(0001) Cu15Y2 surface (R-3m) by DFT (r2SCAN) => surface formation energy 1.23 J/m2